Task: estimate the PET-MAD-S 1.6 (machine-learned potential) result for AuGe4 (space group No. 68).
Answer: volume per atom 19.1 Å³/atom

Q: What does DFT-r2SCAN give for BeMnS2 (space group No. 122)?
A: The length of lattice vector a is 5.293 Å, the c-axis lattice parameter is 10.03 Å, the calculated density is 3.027 g/cm³, the ⟨dNN⟩ is 2.193 Å, the shortest S–neighbor distance in the first coordination shell is 2.125 Å and the maximum first-shell bond length around sulfur is 2.396 Å.

Q: What does DFT-HSE06 give for CoGaLuO4 (space group No. 8) (P = 3 GPa)?
A: The net magnetization is 0.00 μB/atom.

Task: estimate the DFT-r2SCAN result for As2Sc3Te (space group No. 194).
Answer: length of lattice vector a 3.959 Å, c-axis lattice parameter 19.55 Å, calculated density 5.159 g/cm³ and ⟨dNN⟩ 2.748 Å